Relaxed structures from a DFT study of Cl on an outer site of S in free-standing monolayer TiS3

They can include metastable forms and reference structures, such as a clean host or a free molecule. Learned potentials proposed many of the starting structures, and made any amorphous part.

A slab (ClS143Ti48, charge -2, net moment 1 μB), relaxed in r2SCAN+rVV10:
192
Lattice="20.407 0 0 0 20.027 0 0 0 22" pbc="T T F"
S -0.002 11.49 8.141
S 3.403 11.491 8.14
S 0.002 13.527 8.145
S 3.398 13.527 8.145
S -0.002 16.497 8.136
S 3.403 16.498 8.135
S 3.406 18.535 8.134
S 6.816 18.532 8.149
S 20.402 18.535 8.134
S 0.007 1.472 8.18
S 3.393 1.472 8.179
S 6.789 1.465 8.182
S 10.198 1.472 8.171
S 13.609 1.472 8.171
S 17.018 1.465 8.182
S 0.003 3.508 8.17
S 3.397 3.509 8.17
S 6.798 3.502 8.172
S 10.201 3.508 8.174
S 13.607 3.508 8.175
S 17.009 3.502 8.172
S 0 6.479 8.164
S 3.4 6.48 8.163
S 6.801 6.478 8.167
S 10.202 6.479 8.167
S 13.605 6.479 8.168
S 17.006 6.479 8.167
S 0 8.516 8.157
S 3.4 8.516 8.158
S 6.801 8.515 8.163
S 10.202 8.515 8.166
S 13.605 8.515 8.166
S 17.006 8.515 8.164
S 6.806 11.492 8.155
S 10.205 11.489 8.164
S 13.604 11.489 8.164
S 17.002 11.493 8.155
S 6.801 13.529 8.158
S 10.204 13.525 8.161
S 13.605 13.525 8.162
S 17.007 13.53 8.159
S 6.812 16.493 8.152
S 10.206 16.496 8.164
S 13.602 16.496 8.165
S 16.997 16.494 8.152
S 10.208 18.532 8.167
S 13.601 18.532 8.167
S 16.993 18.532 8.151
Ti 1.701 17.515 9.64
Ti 5.104 17.509 9.642
Ti 18.705 17.509 9.642
Ti 1.7 2.494 9.689
Ti 5.087 2.493 9.683
Ti 8.494 2.487 9.678
Ti 11.904 2.489 9.675
Ti 15.313 2.487 9.678
Ti 18.72 2.493 9.683
Ti 1.7 7.503 9.67
Ti 5.095 7.502 9.669
Ti 8.498 7.498 9.671
Ti 11.904 7.498 9.671
Ti 15.31 7.499 9.671
Ti 18.712 7.502 9.669
Ti 1.7 12.508 9.656
Ti 5.089 12.508 9.656
Ti 8.496 12.51 9.665
Ti 11.904 12.508 9.668
Ti 15.312 12.51 9.665
Ti 18.719 12.508 9.656
Ti 8.501 17.512 9.667
Ti 11.904 17.512 9.673
Ti 15.307 17.512 9.668
S 1.7 10.014 10.544
S 1.701 15.041 10.543
S 1.7 4.997 10.566
S 5.097 4.998 10.568
S 8.499 4.993 10.566
S 11.904 4.994 10.566
S 15.308 4.993 10.566
S 18.71 4.998 10.568
S 5.098 10.009 10.554
S 8.502 10.003 10.558
S 11.904 10.002 10.56
S 15.306 10.004 10.558
S 18.71 10.009 10.555
S 5.084 15.014 10.566
S 8.504 15.01 10.559
S 11.904 15.01 10.563
S 15.305 15.01 10.559
S 18.724 15.014 10.567
S 1.7 20.002 10.574
S 5.069 19.999 10.584
S 8.495 20.014 10.566
S 11.904 20.016 10.567
S 15.313 20.014 10.567
S 18.739 19.999 10.585
S 3.405 2.493 11.441
S 6.795 2.487 11.443
S 10.201 2.49 11.439
S 13.606 2.49 11.44
S 17.013 2.487 11.443
S 20.403 2.494 11.441
S 0 7.509 11.429
S 3.4 7.509 11.428
S 6.798 7.501 11.434
S 10.202 7.499 11.434
S 13.605 7.499 11.434
S 17.009 7.501 11.434
S 0.001 12.511 11.407
S 3.4 12.51 11.407
S 6.796 12.509 11.423
S 10.201 12.506 11.429
S 13.606 12.506 11.429
S 17.012 12.509 11.423
S 3.421 17.511 11.39
S 6.796 17.512 11.422
S 10.202 17.514 11.433
S 13.607 17.514 11.434
S 17.012 17.512 11.423
S 20.387 17.511 11.391
Ti 0.012 5.007 12.34
Ti 3.389 5.007 12.34
Ti 6.793 4.998 12.33
Ti 10.2 4.996 12.328
Ti 13.607 4.996 12.329
Ti 17.014 4.998 12.33
Ti 0.02 10.042 12.329
Ti 3.38 10.042 12.329
Ti 6.789 10.012 12.318
Ti 10.199 10.003 12.322
Ti 13.608 10.003 12.322
Ti 17.018 10.012 12.318
Ti 6.771 15.013 12.313
Ti 10.195 15.007 12.323
Ti 13.613 15.007 12.323
Ti 17.037 15.013 12.314
Ti 6.783 20.005 12.325
Ti 10.198 20.018 12.33
Ti 13.61 20.018 12.33
Ti 17.025 20.005 12.326
Ti 0.072 15.065 12.388
Ti 3.33 15.065 12.388
Ti 0.044 19.928 12.381
Ti 3.357 19.927 12.38
S 1.701 13.883 13.7
S 1.701 18.553 13.714
S 5.049 0.968 13.839
S 8.477 1.001 13.835
S 11.904 1.006 13.839
S 15.33 1.001 13.836
S 18.758 0.969 13.839
Cl 1.7 1.203 13.752
S 5.102 3.978 13.83
S 8.502 3.979 13.833
S 11.903 3.978 13.832
S 15.305 3.979 13.834
S 18.705 3.978 13.831
S 5.102 6.015 13.845
S 8.502 6.015 13.833
S 11.903 6.014 13.833
S 15.305 6.015 13.833
S 18.706 6.015 13.845
S 1.7 6.081 13.806
S 1.7 9.006 13.802
S 5.088 9 13.816
S 8.494 8.99 13.825
S 11.904 8.986 13.827
S 15.314 8.99 13.825
S 18.719 9.001 13.817
S 5.108 11.036 13.832
S 8.504 11.026 13.823
S 11.903 11.022 13.825
S 15.304 11.025 13.823
S 18.7 11.037 13.832
S 1.7 11.1 13.82
S 5.083 14 13.817
S 8.489 13.992 13.822
S 11.904 13.989 13.827
S 15.319 13.992 13.823
S 18.725 14 13.818
S 8.498 16.027 13.82
S 11.904 16.025 13.826
S 15.31 16.027 13.82
S 1.701 16.367 13.774
S 5.127 18.963 13.845
S 8.508 18.993 13.828
S 11.904 18.997 13.828
S 15.3 18.993 13.828
S 18.682 18.964 13.846
S 1.7 4.024 13.866
S 5.111 16.032 13.856
S 18.698 16.032 13.856

A slab (ClS143Ti48, net moment 1 μB), relaxed in HSE06:
192
Lattice="20.373 0 0 0 20.0266 0 0 0 22" pbc="T T F"
S 0.005 1.476 8.198
S 3.39 1.476 8.198
S 6.781 1.468 8.206
S 10.182 1.475 8.196
S 13.586 1.475 8.196
S 16.988 1.468 8.206
S 0.003 3.501 8.191
S 3.392 3.501 8.192
S 6.788 3.493 8.194
S 10.185 3.5 8.198
S 13.584 3.5 8.198
S 16.981 3.494 8.194
S 0 6.484 8.182
S 3.396 6.484 8.182
S 6.793 6.484 8.188
S 10.187 6.484 8.191
S 13.582 6.484 8.191
S 16.976 6.484 8.188
S 0.001 8.509 8.182
S 3.395 8.509 8.182
S 6.79 8.509 8.186
S 10.186 8.509 8.189
S 13.583 8.509 8.189
S 16.978 8.509 8.187
S 3.398 11.499 8.158
S 6.795 11.499 8.178
S 10.187 11.494 8.188
S 13.581 11.494 8.188
S 16.973 11.499 8.178
S 20.371 11.498 8.158
S 0.003 13.523 8.172
S 3.393 13.523 8.172
S 6.791 13.524 8.185
S 10.187 13.518 8.187
S 13.582 13.518 8.187
S 16.978 13.524 8.185
S -0.001 16.504 8.162
S 3.397 16.504 8.162
S 6.801 16.496 8.177
S 10.189 16.497 8.19
S 13.579 16.497 8.19
S 16.968 16.496 8.177
S 3.403 18.53 8.155
S 6.807 18.523 8.173
S 10.191 18.522 8.192
S 13.577 18.522 8.192
S 16.962 18.523 8.173
S 20.366 18.53 8.155
Ti 1.698 17.521 9.641
Ti 5.097 17.508 9.646
Ti 18.671 17.508 9.646
Ti 1.698 2.489 9.688
Ti 5.08 2.491 9.685
Ti 8.481 2.486 9.682
Ti 11.884 2.487 9.681
Ti 15.287 2.486 9.683
Ti 18.688 2.491 9.685
Ti 1.698 7.497 9.671
Ti 5.089 7.498 9.671
Ti 8.485 7.498 9.675
Ti 11.884 7.498 9.675
Ti 15.284 7.498 9.675
Ti 18.68 7.498 9.671
Ti 1.698 12.506 9.658
Ti 5.081 12.508 9.66
Ti 8.483 12.508 9.67
Ti 11.884 12.506 9.673
Ti 15.286 12.508 9.671
Ti 18.687 12.508 9.66
Ti 8.488 17.507 9.673
Ti 11.884 17.507 9.679
Ti 15.28 17.507 9.673
S 1.698 4.992 10.573
S 5.09 4.995 10.575
S 8.485 4.992 10.576
S 11.884 4.992 10.576
S 15.284 4.992 10.576
S 18.679 4.995 10.576
S 1.698 10.009 10.556
S 5.089 10.006 10.566
S 8.487 10.001 10.569
S 11.884 10 10.571
S 15.282 10.001 10.569
S 18.68 10.006 10.566
S 5.07 15.015 10.583
S 8.487 15.008 10.573
S 11.884 15.007 10.576
S 15.282 15.008 10.573
S 18.699 15.015 10.583
S 1.698 15.051 10.555
S 1.698 20.002 10.581
S 5.06 19.999 10.595
S 8.481 20.012 10.577
S 11.884 20.014 10.579
S 15.288 20.012 10.577
S 18.709 19.999 10.595
S 3.399 2.491 11.429
S 6.783 2.486 11.435
S 10.184 2.488 11.433
S 13.585 2.488 11.433
S 16.986 2.486 11.436
S 20.369 2.491 11.429
S 0.001 7.505 11.417
S 3.394 7.505 11.417
S 6.785 7.499 11.425
S 10.184 7.497 11.428
S 13.584 7.497 11.428
S 16.984 7.499 11.425
S 0.004 12.499 11.395
S 3.392 12.499 11.395
S 6.782 12.507 11.418
S 10.184 12.504 11.425
S 13.585 12.504 11.425
S 16.987 12.507 11.418
S 3.416 17.52 11.383
S 6.783 17.511 11.416
S 10.184 17.511 11.429
S 13.585 17.511 11.429
S 16.986 17.511 11.416
S 20.353 17.52 11.382
Ti 0.01 5.001 12.334
Ti 3.385 5.001 12.334
Ti 6.783 4.995 12.329
Ti 10.184 4.995 12.328
Ti 13.585 4.995 12.328
Ti 16.985 4.995 12.329
Ti 0.017 10.034 12.325
Ti 3.379 10.034 12.325
Ti 6.78 10.011 12.319
Ti 10.183 10.003 12.323
Ti 13.586 10.003 12.323
Ti 16.989 10.011 12.319
Ti 6.759 15.011 12.318
Ti 10.178 15.002 12.327
Ti 13.59 15.002 12.327
Ti 17.01 15.011 12.318
Ti 6.774 20.003 12.326
Ti 10.181 20.015 12.33
Ti 13.587 20.015 12.33
Ti 16.994 20.003 12.326
Ti 0.076 15.089 12.39
Ti 3.32 15.089 12.39
Ti 0.04 19.919 12.375
Ti 3.356 19.919 12.376
Cl 1.698 1.182 13.727
S 1.698 13.903 13.661
S 1.698 16.396 13.747
S 1.698 18.549 13.696
S 5.04 0.958 13.818
S 8.464 0.993 13.817
S 11.884 0.998 13.819
S 15.304 0.993 13.817
S 18.728 0.958 13.817
S 1.698 4.024 13.843
S 5.093 3.981 13.809
S 8.488 3.983 13.813
S 11.884 3.983 13.812
S 15.28 3.983 13.813
S 18.675 3.981 13.809
S 5.091 6.006 13.82
S 8.487 6.008 13.812
S 11.884 6.007 13.813
S 15.282 6.008 13.812
S 18.677 6.006 13.82
S 1.698 6.062 13.78
S 1.698 9.013 13.789
S 5.082 9.004 13.799
S 8.481 8.994 13.806
S 11.884 8.99 13.808
S 15.288 8.994 13.806
S 18.687 9.005 13.799
S 5.098 11.029 13.809
S 8.489 11.018 13.804
S 11.884 11.015 13.806
S 15.279 11.018 13.804
S 18.671 11.029 13.809
S 1.698 11.078 13.801
S 5.063 14.01 13.797
S 8.471 13.996 13.808
S 11.884 13.992 13.813
S 15.298 13.996 13.808
S 18.706 14.011 13.798
S 5.109 16.03 13.845
S 8.486 16.019 13.803
S 11.884 16.016 13.809
S 15.282 16.019 13.803
S 18.659 16.03 13.844
S 5.118 18.964 13.823
S 8.492 18.995 13.808
S 11.884 19 13.809
S 15.276 18.996 13.808
S 18.65 18.965 13.824

A slab (ClS143Ti48, charge -1), relaxed in HSE06:
192
Lattice="20.373 0 0 0 20.0266 0 0 0 22" pbc="T T F"
S 6.802 1.518 7.293
S 10.189 1.495 7.309
S 13.574 1.495 7.309
S 16.961 1.518 7.293
S 0.009 3.503 7.344
S 3.381 3.503 7.343
S 6.796 3.544 7.315
S 10.189 3.522 7.305
S 13.574 3.522 7.305
S 16.968 3.544 7.315
S 10.18 6.496 7.345
S 13.583 6.496 7.345
S 10.18 8.522 7.344
S 13.584 8.522 7.344
S 10.18 11.487 7.344
S 13.584 11.487 7.344
S 10.18 13.512 7.345
S 13.583 13.512 7.345
S 0.01 16.506 7.344
S 3.38 16.507 7.343
S 6.795 16.465 7.315
S 10.189 16.487 7.305
S 13.574 16.487 7.305
S 16.968 16.465 7.315
S 6.801 18.491 7.293
S 10.189 18.514 7.309
S 13.574 18.514 7.309
S 16.961 18.491 7.293
S 0 1.477 7.352
S 3.391 1.477 7.352
S 0.003 6.485 7.371
S 3.388 6.485 7.372
S 6.779 6.498 7.354
S 16.985 6.498 7.354
S 0.004 8.51 7.37
S 3.387 8.51 7.371
S 6.777 8.523 7.362
S 16.987 8.523 7.361
S 0.004 11.498 7.371
S 3.387 11.498 7.371
S 6.776 11.486 7.362
S 16.987 11.486 7.361
S 0.003 13.524 7.371
S 3.388 13.524 7.371
S 6.779 13.511 7.354
S 16.985 13.511 7.354
S 0 18.532 7.352
S 3.391 18.533 7.352
Ti 5.117 2.515 8.8
Ti 8.502 2.513 8.799
Ti 11.882 2.505 8.801
Ti 15.261 2.513 8.799
Ti 18.646 2.514 8.8
Ti 8.485 7.506 8.837
Ti 11.882 7.507 8.831
Ti 15.279 7.507 8.837
Ti 8.485 12.502 8.837
Ti 11.882 12.502 8.831
Ti 15.279 12.502 8.837
Ti 5.117 17.495 8.8
Ti 8.502 17.496 8.799
Ti 11.882 17.504 8.801
Ti 15.262 17.496 8.799
Ti 18.646 17.495 8.8
Ti 1.695 2.479 8.851
Ti 1.695 7.495 8.864
Ti 5.086 7.499 8.856
Ti 18.678 7.499 8.856
Ti 1.695 12.514 8.864
Ti 5.086 12.509 8.856
Ti 18.678 12.509 8.856
Ti 1.695 17.53 8.851
S 5.225 20.018 9.59
S 18.539 20.018 9.589
S 1.695 4.969 9.75
S 5.089 4.993 9.732
S 8.489 5.007 9.716
S 11.882 5.006 9.71
S 15.274 5.007 9.715
S 18.674 4.994 9.731
S 8.482 10.004 9.736
S 11.882 10.004 9.729
S 15.281 10.004 9.736
S 18.68 10.004 9.75
S 1.695 15.039 9.75
S 5.089 15.015 9.732
S 8.489 15.001 9.715
S 11.882 15.002 9.71
S 15.274 15.001 9.715
S 18.675 15.015 9.731
S 8.509 20.018 9.675
S 11.881 20.018 9.68
S 15.254 20.018 9.675
S 1.696 10.004 9.754
S 5.083 10.004 9.75
S 1.695 20.019 9.806
S 3.422 2.469 10.589
S 6.81 2.5 10.561
S 10.189 2.501 10.56
S 13.574 2.502 10.559
S 16.953 2.5 10.561
S 20.341 2.469 10.589
S 0.002 7.487 10.619
S 3.389 7.487 10.619
S 6.791 7.5 10.599
S 10.185 7.505 10.588
S 13.578 7.505 10.588
S 16.973 7.5 10.599
S 0.002 12.522 10.619
S 3.389 12.522 10.619
S 6.791 12.509 10.599
S 10.185 12.504 10.588
S 13.578 12.504 10.588
S 16.973 12.509 10.599
S 3.422 17.54 10.588
S 6.811 17.509 10.561
S 10.189 17.507 10.559
S 13.574 17.507 10.559
S 16.952 17.509 10.561
S 20.341 17.54 10.588
Ti 3.688 20.018 11.299
Ti 20.074 20.018 11.299
Ti 10.204 20.017 11.447
Ti 13.56 20.017 11.447
Ti 3.397 4.962 11.502
Ti 6.797 4.992 11.477
Ti 10.188 4.998 11.468
Ti 13.575 4.998 11.468
Ti 16.967 4.993 11.477
Ti 20.366 4.963 11.502
Ti -0.001 10.004 11.507
Ti 3.392 10.004 11.508
Ti 6.789 10.004 11.496
Ti 10.185 10.004 11.486
Ti 13.579 10.004 11.485
Ti 16.975 10.004 11.495
Ti 3.397 15.047 11.502
Ti 6.797 15.017 11.477
Ti 10.188 15.011 11.468
Ti 13.575 15.011 11.468
Ti 16.966 15.016 11.477
Ti 20.366 15.046 11.502
Ti 6.88 20.018 11.454
Ti 16.883 20.017 11.453
S 1.694 20.012 12.659
S 5.124 1.004 12.929
S 11.881 1.004 12.946
S 18.638 1.004 12.929
S 1.695 3.87 12.929
S 1.695 16.14 12.929
S 5.124 19.004 12.928
S 11.881 19.005 12.946
S 18.638 19.004 12.928
S 8.519 1.005 12.957
S 15.244 1.005 12.956
S 5.106 3.971 12.985
S 8.495 3.977 12.956
S 11.882 3.979 12.953
S 15.269 3.977 12.956
S 18.658 3.971 12.984
S 1.696 5.899 13.038
S 5.098 5.996 12.97
S 8.492 6.003 12.967
S 11.882 6.005 12.963
S 15.271 6.003 12.967
S 18.665 5.996 12.97
S 1.695 8.989 12.994
S 5.095 8.991 12.99
S 8.49 8.991 12.979
S 11.882 8.991 12.974
S 15.274 8.991 12.979
S 18.669 8.991 12.99
S 1.695 11.019 12.995
S 5.095 11.017 12.991
S 8.49 11.018 12.979
S 11.882 11.018 12.974
S 15.274 11.018 12.978
S 18.669 11.017 12.99
S 5.098 14.012 12.969
S 8.492 14.006 12.967
S 11.882 14.003 12.963
S 15.272 14.006 12.967
S 18.666 14.012 12.969
S 1.696 14.11 13.037
S 5.106 16.038 12.985
S 8.495 16.032 12.956
S 11.882 16.03 12.953
S 15.268 16.032 12.955
S 18.658 16.038 12.984
S 8.519 19.004 12.957
S 15.244 19.004 12.956
Cl 1.69 20.006 14.707

A slab (ClS143Ti48, charge +1), relaxed in rev-vdW-DF2:
192
Lattice="20.3789 0 0 0 19.9702 0 0 0 22" pbc="T T F"
S 0.004 1.457 7.348
S 3.39 1.456 7.349
S 6.807 1.499 7.283
S 10.194 1.473 7.308
S 13.579 1.473 7.309
S 16.966 1.499 7.284
S 0.012 3.512 7.34
S 3.388 3.512 7.339
S 10.196 3.53 7.309
S 13.581 3.53 7.308
S 6.806 3.554 7.322
S 16.972 3.554 7.32
S 6.782 6.465 7.35
S 10.185 6.461 7.343
S 13.589 6.461 7.343
S 10.185 8.516 7.343
S 13.59 8.516 7.342
S 10.185 11.437 7.342
S 13.59 11.437 7.342
S 10.186 13.491 7.343
S 13.59 13.491 7.343
S 16.993 13.487 7.349
S 0.009 16.441 7.339
S 3.385 16.44 7.339
S 6.804 16.398 7.32
S 10.195 16.422 7.308
S 13.58 16.422 7.308
S 16.969 16.398 7.321
S 0.006 18.496 7.348
S 3.393 18.496 7.348
S 6.809 18.453 7.284
S 10.196 18.479 7.309
S 13.58 18.479 7.308
S 16.968 18.453 7.282
S 0.004 6.451 7.369
S 3.391 6.451 7.37
S 16.992 6.465 7.351
S 0.006 8.506 7.37
S 3.39 8.506 7.369
S 6.781 8.519 7.361
S 16.994 8.519 7.361
S 0.006 11.447 7.369
S 3.39 11.446 7.37
S 6.781 11.433 7.361
S 16.994 11.433 7.361
S 0.005 13.501 7.37
S 3.392 13.501 7.37
S 6.783 13.487 7.351
Ti 5.121 2.509 8.805
Ti 8.507 2.506 8.808
Ti 11.888 2.499 8.81
Ti 15.268 2.506 8.808
Ti 18.654 2.51 8.805
Ti 8.489 7.488 8.844
Ti 11.888 7.487 8.838
Ti 15.286 7.488 8.844
Ti 8.489 12.465 8.844
Ti 11.888 12.465 8.838
Ti 15.286 12.465 8.844
Ti 5.121 17.443 8.805
Ti 8.507 17.446 8.808
Ti 15.268 17.447 8.808
Ti 18.654 17.443 8.804
Ti 11.888 17.453 8.81
Ti 1.698 2.48 8.86
Ti 1.698 7.476 8.873
Ti 5.089 7.481 8.865
Ti 18.686 7.481 8.865
Ti 1.698 12.476 8.873
Ti 5.09 12.471 8.865
Ti 18.686 12.471 8.864
Ti 1.698 17.472 8.86
S 5.24 19.961 9.589
S 18.536 19.961 9.588
S 5.094 4.978 9.742
S 8.495 4.989 9.728
S 11.888 4.987 9.723
S 15.28 4.989 9.728
S 18.681 4.978 9.742
S 8.488 9.976 9.748
S 11.888 9.976 9.741
S 15.287 9.976 9.747
S 5.095 14.974 9.742
S 8.495 14.964 9.728
S 11.888 14.966 9.723
S 15.28 14.964 9.728
S 18.681 14.974 9.741
S 8.507 19.961 9.685
S 11.888 19.961 9.689
S 15.269 19.962 9.685
S 1.698 4.957 9.759
S 1.698 9.976 9.766
S 5.087 9.976 9.762
S 18.689 9.976 9.762
S 1.698 14.996 9.759
S 1.698 19.962 9.822
S 3.428 2.466 10.615
S 6.815 2.487 10.595
S 10.195 2.487 10.595
S 13.58 2.487 10.595
S 16.96 2.488 10.594
S 20.347 2.465 10.615
S 6.796 7.478 10.632
S 10.191 7.481 10.621
S 13.584 7.481 10.621
S 16.98 7.478 10.632
S 6.796 12.475 10.632
S 10.191 12.471 10.621
S 13.585 12.471 10.62
S 16.98 12.475 10.631
S 3.428 17.487 10.615
S 6.815 17.465 10.595
S 10.195 17.466 10.595
S 13.58 17.466 10.595
S 16.96 17.465 10.594
S 20.347 17.487 10.615
S 0.005 7.464 10.653
S 3.392 7.464 10.653
S 0.005 12.489 10.653
S 3.391 12.489 10.653
Ti 3.698 19.961 11.305
Ti 20.077 19.961 11.305
Ti 3.401 4.949 11.537
Ti 20.375 4.949 11.537
Ti 6.8 4.982 11.513
Ti 10.193 4.988 11.506
Ti 13.582 4.988 11.506
Ti 16.975 4.983 11.513
Ti 0.001 9.976 11.545
Ti 3.395 9.976 11.546
Ti 6.793 9.976 11.532
Ti 10.19 9.976 11.522
Ti 13.585 9.976 11.522
Ti 16.982 9.976 11.532
Ti 3.4 15.004 11.537
Ti 6.8 14.97 11.513
Ti 10.193 14.965 11.506
Ti 13.582 14.965 11.505
Ti 16.975 14.97 11.512
Ti 20.375 15.004 11.536
Ti 6.884 19.962 11.49
Ti 10.212 19.961 11.484
Ti 13.564 19.961 11.484
Ti 16.891 19.961 11.489
S 1.698 19.96 12.647
S 5.114 1.02 12.961
S 8.521 1.022 12.992
S 11.888 1.021 12.984
S 15.256 1.022 12.992
S 18.661 1.021 12.96
S 1.698 3.826 12.968
S 5.112 3.945 13.033
S 18.662 3.946 13.033
S 8.5 3.952 13.004
S 11.887 3.954 13.003
S 15.274 3.952 13.004
S 5.101 6 13.011
S 8.496 6.007 13.012
S 11.888 6.01 13.008
S 15.28 6.007 13.012
S 18.675 6.001 13.011
S 1.698 8.946 13.042
S 5.099 8.948 13.037
S 8.496 8.948 13.025
S 11.888 8.948 13.021
S 15.28 8.949 13.025
S 18.675 8.949 13.037
S 1.698 11.006 13.041
S 5.099 11.004 13.038
S 8.496 11.004 13.025
S 11.888 11.004 13.021
S 15.28 11.004 13.025
S 18.675 11.004 13.037
S 8.496 13.945 13.012
S 11.888 13.943 13.008
S 15.28 13.945 13.012
S 5.101 13.952 13.011
S 18.675 13.952 13.011
S 5.112 16.007 13.034
S 8.5 16.001 13.004
S 11.888 15.998 13.003
S 15.275 16.001 13.004
S 18.662 16.007 13.032
S 1.698 16.127 12.968
S 5.115 18.931 12.96
S 8.52 18.93 12.992
S 11.888 18.931 12.984
S 15.255 18.93 12.991
S 18.661 18.932 12.961
S 1.699 5.886 13.089
S 1.699 14.067 13.088
Cl 1.696 19.958 14.718

A slab (ClS143Ti48, net moment 1 μB), relaxed in rev-vdW-DF2:
192
Lattice="20.3789 0 0 0 19.9702 0 0 0 22" pbc="T T F"
S 0 11.447 8.136
S 3.396 11.447 8.136
S 6.796 11.447 8.148
S 16.98 11.447 8.148
S 0.001 13.503 8.134
S 3.396 13.503 8.135
S 0 16.44 8.134
S 3.396 16.441 8.134
S 6.8 16.436 8.149
S 16.975 16.435 8.149
S 3.401 18.498 8.13
S 6.806 18.494 8.145
S 16.97 18.494 8.145
S 20.375 18.497 8.129
S 6.78 1.449 8.181
S 16.994 1.449 8.181
S 0.006 1.456 8.175
S 3.389 1.456 8.175
S 10.184 1.457 8.168
S 13.591 1.457 8.168
S 0.005 3.512 8.171
S 3.391 3.513 8.171
S 6.786 3.506 8.169
S 10.186 3.513 8.17
S 13.589 3.513 8.17
S 16.99 3.506 8.168
S 0.002 6.45 8.16
S 3.394 6.45 8.159
S 6.791 6.448 8.162
S 10.188 6.449 8.162
S 13.587 6.449 8.162
S 16.984 6.448 8.162
S 0.002 8.506 8.154
S 3.394 8.507 8.155
S 6.79 8.505 8.16
S 10.188 8.506 8.161
S 13.587 8.505 8.161
S 16.985 8.505 8.159
S 10.19 11.445 8.157
S 13.585 11.445 8.157
S 6.794 13.504 8.152
S 10.19 13.501 8.157
S 13.586 13.501 8.157
S 16.982 13.504 8.152
S 10.19 16.438 8.161
S 13.584 16.438 8.161
S 10.194 18.494 8.163
S 13.582 18.494 8.163
Ti 1.698 12.48 9.643
Ti 5.084 12.475 9.642
Ti 18.692 12.475 9.642
Ti 1.698 17.469 9.633
Ti 5.095 17.462 9.632
Ti 18.68 17.462 9.631
Ti 1.698 2.484 9.681
Ti 5.08 2.486 9.675
Ti 8.482 2.483 9.669
Ti 11.887 2.484 9.665
Ti 15.292 2.483 9.669
Ti 18.694 2.485 9.675
Ti 1.698 7.483 9.662
Ti 5.087 7.482 9.659
Ti 8.486 7.479 9.661
Ti 11.888 7.478 9.66
Ti 15.289 7.479 9.661
Ti 18.688 7.481 9.659
Ti 8.485 12.474 9.654
Ti 11.888 12.473 9.657
Ti 15.29 12.474 9.654
Ti 8.489 17.464 9.658
Ti 11.888 17.464 9.663
Ti 15.286 17.463 9.658
S 1.698 9.988 10.544
S 1.698 14.994 10.535
S 1.698 4.982 10.568
S 5.087 4.985 10.567
S 8.487 4.981 10.562
S 11.887 4.982 10.561
S 15.288 4.981 10.562
S 18.687 4.985 10.567
S 5.088 9.982 10.553
S 8.49 9.976 10.553
S 11.888 9.975 10.555
S 15.286 9.976 10.553
S 18.687 9.982 10.553
S 5.08 14.972 10.559
S 8.493 14.969 10.555
S 11.888 14.969 10.558
S 15.283 14.969 10.554
S 18.696 14.971 10.559
S 5.06 19.946 10.584
S 18.714 19.946 10.583
S 1.698 19.953 10.572
S 8.483 19.959 10.563
S 11.887 19.961 10.563
S 15.292 19.959 10.563
S 3.401 2.484 11.444
S 6.786 2.482 11.445
S 10.188 2.485 11.44
S 13.588 2.485 11.44
S 16.989 2.482 11.445
S 20.374 2.484 11.444
S 0 7.49 11.43
S 3.396 7.49 11.43
S 6.788 7.481 11.433
S 10.188 7.478 11.433
S 13.587 7.478 11.433
S 16.987 7.481 11.433
S 0.001 12.48 11.406
S 3.396 12.48 11.406
S 6.785 12.474 11.421
S 10.187 12.472 11.428
S 13.588 12.472 11.428
S 16.99 12.474 11.421
S 3.414 17.461 11.393
S 6.784 17.464 11.423
S 10.187 17.466 11.434
S 13.589 17.466 11.434
S 16.992 17.464 11.423
S 20.362 17.46 11.393
Ti 6.784 4.985 12.337
Ti 10.186 4.983 12.334
Ti 13.589 4.983 12.334
Ti 16.991 4.985 12.337
Ti 0.023 10.011 12.341
Ti 3.374 10.011 12.341
Ti 6.78 9.984 12.324
Ti 10.185 9.977 12.327
Ti 13.59 9.977 12.327
Ti 16.996 9.984 12.324
Ti 6.764 14.97 12.319
Ti 10.182 14.966 12.329
Ti 13.594 14.966 12.329
Ti 17.012 14.97 12.318
Ti 6.774 19.952 12.333
Ti 10.184 19.963 12.336
Ti 13.591 19.963 12.336
Ti 17.001 19.952 12.333
Ti 0.013 4.997 12.353
Ti 3.383 4.997 12.353
Ti 0.064 15.01 12.384
Ti 3.332 15.01 12.384
Ti 0.044 19.882 12.391
Ti 3.352 19.883 12.392
S 1.698 13.819 13.698
S 1.698 18.513 13.705
S 5.048 0.982 13.848
S 8.469 1.013 13.838
S 11.888 1.016 13.84
S 15.307 1.012 13.838
S 18.728 0.981 13.848
Cl 1.699 1.213 13.761
S 5.094 3.956 13.833
S 8.49 3.957 13.834
S 11.887 3.956 13.832
S 15.284 3.957 13.834
S 18.68 3.956 13.833
S 5.097 6.013 13.849
S 8.491 6.013 13.833
S 11.888 6.012 13.833
S 15.284 6.013 13.834
S 18.678 6.012 13.849
S 1.698 6.085 13.81
S 11.888 8.949 13.827
S 1.698 8.958 13.803
S 5.083 8.961 13.818
S 8.483 8.953 13.825
S 15.293 8.952 13.825
S 18.693 8.961 13.818
S 5.1 11.017 13.835
S 8.491 11.008 13.823
S 11.888 11.005 13.825
S 15.284 11.008 13.823
S 18.675 11.017 13.835
S 1.698 11.088 13.821
S 5.081 13.944 13.817
S 8.479 13.941 13.823
S 11.888 13.938 13.828
S 15.297 13.94 13.822
S 18.695 13.944 13.817
S 8.484 15.994 13.822
S 11.888 15.993 13.828
S 15.291 15.994 13.822
S 1.698 16.287 13.773
S 5.119 18.9 13.846
S 8.496 18.927 13.829
S 11.888 18.931 13.829
S 15.279 18.927 13.829
S 18.654 18.9 13.846
S 1.698 4 13.871
S 5.099 15.996 13.853
S 18.676 15.996 13.853
